Simulation summary

## LaO<sub>3</sub>Sc (P6<sub>3</sub>/mmc, hexagonal)
GGA-PBE results
effective mass of electrons: 1.03 mₑ